r2SCAN run on La12Ga5Al [Immm] finished: net magnetization = 0.07 μ_B/atom